First-principles data

Formula & System & Functional & Remark & Enthalpy at 298 K relative to the separated reactants [kJ/mol] \\
\hline
gas-phase PtCl2(CO)2···BH3 adduct formed prior to ligand exchange to PtHCl(CO)2 and BH2Cl & spin multiplicity 1 & PW6B95-D3(BJ)//ωB97X-D3(BJ) & not checked against measurements & -39.9 \\